HSE06//r2SCAN+rVV10 predicts that bare anatase TiO₂(101) (1.16 nm² slab cell) has a highest occupied level of the slab's upper half (relative to vacuum) of -8.47 eV and a lowest unoccupied level of the slab's upper half (relative to vacuum) of -4.59 eV.

r2SCAN+rVV10 gives hexagonal Al₀.₇₅Sc₀.₂₅N (layered, basal planes fixed flat) with site occupancies of 4.17% Zn (cation) and 4.17% O (anion) (fully relaxed Al₃₄Sc₁₂Zn₂N₄₆O₂ supercell, one special quasi-random structure) a volume per cation site of 21.33 Å³ and a c/a ratio of 1.257.

LAK on r2SCAN geometries gives a Zn atom (bonded to 4 O; 3.74 Å from the defect) at an O vacancy holding one H (charge +1; as H on metal; the missing O was bonded to 1 In, 1 Ga and 1 Zn; nearest metals Ga at 1.8 Å, Zn at 2.1 Å, In at 2.4 Å, Zn at 3.0 Å and Ga at 3.5 Å) in non-crystalline InGaZnO₄ (remark: such values missed their lab check; a learned potential made the glass; includes a lasting rearrangement of the glass) a quadrupole coupling C_Q of ⁶⁷Zn of -16.4 MHz.

vdW-DF2 gives (3-aminopropyl)triethoxysilane adsorbed on bare Mo(110) (molecularly adsorbed at 0.65 per nm²) a shortest bond from adsorbate N to surface Mo of 2.40 Å.

PBEsol ΔSCF on r2SCAN+rVV10 geometries predicts that an S atom (in F3S; bonded to 3 F, and to Ni of the surface) of reacted SF6 (split into F3S (on Ni) and 3 × F (on Al)) on clean (110) surface of NiAl (areal coverage of 1.08 per square nanometer) (remark: not checked against measurements; other products may be lower) has a core-level S 2p3/2 binding-energy shift (relative to S bonded to 6 F in gaseous SF6, after adding the adsorbate-free surface's work function) of -7.52 eV.

transition-state theory with Eckart tunneling on PW6B95-D3(BJ)//ωB97X-D3(BJ) gives the gas-phase reaction SiCl3(CH2CH2CH3) + B(OH)(OSiH3)2 → SiCl2(CH2CH2CH3)(OB(OSiH3)2) + HCl (second reactant: a molecular model of boron's hydroxyl; surface modeled: silica) (remark: not checked against measurements; part of the path wasn't followed, so the barrier may be higher) a log10 of the rate constant in cm³ molecule⁻¹ s⁻¹ (100 °C, high-pressure limit) of -29.2, a log10 of the rate constant in cm³ molecule⁻¹ s⁻¹ (200 °C, high-pressure limit) of -26.5, a log10 of the rate constant in cm³ molecule⁻¹ s⁻¹ (300 °C, high-pressure limit) of -24.7 and a log10 of the rate constant in cm³ molecule⁻¹ s⁻¹ (400 °C, high-pressure limit) of -23.5.

HISS predicts that a Ga dangling bond (backed by three N) with Si in place of the Ga near the interface of SiO2 on the polar faces of GaN (0.6 Å deep in GaN, interface 1, Ga-face (0001) GaN/SiO₂) (remark: one site in one model; a hybrid's energy for a metal is a doubtful reference; not checked against measurements) has a passivation reaction energy (negative if exothermic) exchanging atoms with Si and α-Ga (Fermi level at mid-gap of GaN) of -0.24 eV.

scalar-relativistic r2SCAN predicts that a pair of neutral Ru and Ba atoms in vacuum (Φ = V/V_C, with V_C the bare-nucleus Coulomb repulsion, lowest electronic state found) (remark: not checked against measurements) has a screening function (0.8 Å apart) of 0.0150, a screening function (0.9 Å apart) of 0.0107, a screening function (1 Å apart) of 0.00744, a screening function (1.1 Å apart) of 0.00509, a screening function (1.2 Å apart) of 0.00343 and a screening function (1.3 Å apart) of 0.00227.

HSE06 gives free-standing monolayer MoSSe (Janus 2H) (remark: such values missed their lab check) a valence band maximum relative to the vacuum level of -6.07 eV.

ωB97X-D3(BJ) predicts that gaseous ReS3 (name: rhenium trisulfide) has a Hirshfeld charge on the Re atom of 0.35 e, a Hirshfeld charge on each S atom of -0.12 e, a Hirshfeld spin population on the Re atom of 1.01 and a Hirshfeld spin population on each S atom of 0.00.

optB88-vdW//rev-vdW-DF2 gives the elementary step BHN(C(CH₃)(NCH₃))(CH₃)* → BH* + Me-amd* on the (111) surface of copper (Me-amd: N,N'-dimethylacetamidinate) (remark: not checked against measurements) a reaction energy (each species adsorbed separately) of 0.88 eV.

ωB97M-V//ωB97X-D3(BJ) predicts that the gas-phase dissociation Me2S⁺ → SMe⁺ + CH3 (parent molecule: dimethyl sulfide) (remark: not checked against measurements) has a dissociation energy at 0 K of 3.74 eV.

PBEsol ΔSCF on r2SCAN+rVV10 geometries gives a surface Ti atom (bonded to 5 N, and to F of the adsorbate; 0.1 Å below the adsorbate-free surface's top heavy atom; one of 4 alike) beside intact adsorbed SiF4 on clean (100) surface of TiN (areal coverage of 0.86 per square nanometer) (remark: its lab check passed, but had no case like this; its calibration, in a metal, may not carry over) a core-level Ti 2p3/2 binding energy (from the Fermi level, calibrated to one measured line) of 454.81 eV.

DD-PBE0 on HSE06 geometries gives a defect pair of a F interstitial defect and a H interstitial defect in cubic In₂O₃ (charge +1, spin 1/2, about C1 symmetry, nucleus: H with 1 O at 0.98 Å, part of the defect, 7.44 Å from the atom with the most spin) (remark: the defect's images may have set the spin's place) an isotropic ¹H hyperfine coupling a of -0.04 MHz, an axial ¹H hyperfine coupling b (A∥ = a + 2b) of 0.39 MHz and a net spin on the atom (in its Voronoi cell) of 0.000 electrons.

r2SCAN-D4/SMD//B3LYP-D4 gives the reaction between HF and In(OH)₂(OGa(OH)₂(H₂O))(H₂O) in water yielding Ga(OH)₃(H₂O) and InF(OH)₂(H₂O) (1 M in pure H2O, no dissociation, no explicit solvent waters) (remark: checked against only a few measurements; the continuum hydrates HF too weakly) a Gibbs energy of reaction at 25 °C of -4.2 kJ/mol.

CCSD(T)//ωB97X-D3(BJ) predicts that gas-phase negative ion formation via e⁻ + CH₃I → CH₂I + H⁻ (remark: not checked against measurements) has a thermochemical threshold energy at 0 K of 3.55 eV.

HSE06 gives a Cr interstitial defect in Si-I (charge +1, spin 5/2, about Td symmetry, nucleus: Si with 4 Si at 2.35 to 2.42 Å and 1 Cr at 2.75 Å, 2.75 Å from the atom with the most spin, mean of 6 alike) (remark: the isotropic part lacks core polarization) a principal ²⁹Si hyperfine value (smallest in size) of -1.62 MHz, a principal ²⁹Si hyperfine value (middle in size) of 2.48 MHz and a principal ²⁹Si hyperfine value (largest in size) of 2.91 MHz.

r2SCAN gives polar orthorhombic (Pca21) HfO2 with Ca on 6.25% of the cation sites and compensating vacancies on 3.12% of the O sites ((111) film at -2% biaxial strain, one quasi-random Hf30Ca2O62 cell) (remark: not checked against measurements) a mean static permittivity (at fixed strain) of 20.5, a static permittivity normal to the film (at fixed strain) of 22.7, a mean optical permittivity of 4.59, a static permittivity along the long axis a (at fixed strain) of 18.4, a static permittivity along b (at fixed strain) of 20.8 and a static permittivity along the polar axis c (at fixed strain) of 22.3.

B3LYP-D4/C-PCM predicts that the intermediate in the aqueous cleavage of the Zr-N bond of Zr(OH)3-NH2 (a cluster model of the oxidised surface of a nitride of Zr) by F⁻ (3 further explicit waters, etchant at 1 mol/L, a path on which the metal first binds the new group; at this point: with the bond whole and a new group other than water on the metal) has a Zr-N distance (bond to the leaving group) of 2.434 Å, a Zr-F distance (new bond) of 2.043 Å and an angle between the new bond and the bond to the leaving group of 80 degrees.

HSE06 (partly with r2SCAN force constants) + T-matrix and Boltzmann transport gives La on the Al site in w-AlN (neutral charge state, isotropic average) (remark: the same calculation in r2SCAN missed its lab check; from a small supercell, whose images affect the defect strongly) a threshold defect concentration (lowering the lattice thermal conductivity at 300 K by 10%) of 1.5e+18 cm⁻³ and a threshold defect concentration (lowering the lattice thermal conductivity at 300 K by 50%) of 3.5e+19 cm⁻³.

PBE0-D3(BJ)/SMD//B3LYP-D4 predicts that the aqueous SiH(GeH₃)(OH)-GeH₃ + HF reaction (Si–Ge cleavage, SiGe cluster model) (extra explicit waters: 3, etchant: 1 M, mechanism: associative) (remark: this method missed its lab check; in ωB97M-V/SMD it lies below a neighboring minimum, so is no barrier from that side) has a Gibbs energy of the third transition state relative to the separated reactants (2 H transfers, 25 °C) of 50.7 kJ/mol.

r2SCAN gives Nᵢ migration in Al₂Au [No. 225] (highest-energy TS for 3D migration, N coordination: 2 Al + 1 Au) a shortest N-Al distance of 1.80 Å, a shortest N-Au distance of 2.23 Å, a distance of N from the nearest ideal Al site of 1.53 Å and a length of N's hop of 0.96 Å.

LAK ΔSCF on r2SCAN geometries predicts that an O atom (neighbours Ga at 1.86 Å (which has 4 O), Zn at 2.01 Å (4 O), Zn at 2.01 Å (4 O), Zn at 2.18 Å (4 O); 2.73 Å from the defect) at an O vacancy (charge +2; the missing O was bonded to 4 Zn; nearest metals Zn at 2.1 Å, Zn at 2.4 Å, Zn at 2.5 Å, Zn at 2.9 Å and Ga at 3.0 Å) in amorphous Ga-Zn-O with Ga:Zn = 1:2 (remark: not checked against measurements; a learned potential made the glass; includes a lasting rearrangement of the glass; without the cell's charged background, about 0.2 eV higher per unit of positive charge) has a core-level O 1s binding-energy shift (relative to its element's mean in the defect-free film) of 0.23 eV.

harmonic transition-state theory on r2SCAN+rVV10//rev-vdW-DF2 gives the reaction SiF2I* → SiFI* + F* on Si-terminated tetragonal WSi2(112) (remark: the same calculation in rev-vdW-DF2 missed its lab check on barriers) a log10 of the forward rate constant in s⁻¹ (200 °C) of 8.1, a log10 of the forward rate constant in s⁻¹ (300 °C) of 8.8, a log10 of the forward rate constant in s⁻¹ (400 °C) of 9.3 and a log10 of the backward rate constant in s⁻¹ (300 °C, per site at unit coverages) of 5.8.